Computed values

We ran GW (G0W0@r2SCAN) on the (100) surface plane of tetragonal Li$_{2}$RbF$_{3}$ in #139 (t$_{film}$ = 3.9 Å) (remark: doubtful) and found that its calculated electronic band gap is 9.97 eV.